DFT results

α-quartz SiO2(10-10) with 7.6 vicinal silanols per 100 Å², etch step (*O)2SiF2 + H2O(g) → (*O)SiF2(OH) + *OH (H2O breaking the Si-O back bond; once the site has reacted with 1 HF), cell area 1.31 nm² by rev-vdW-DF2//r2SCAN+rVV10 (remark: r2SCAN+rVV10 missed its lab check on barriers; a higher saddle may lie on the way) => Ea (from the adsorbed state) 1.23 eV, barrier height relative to the separated reactants 0.53 eV, backward barrier 0.99 eV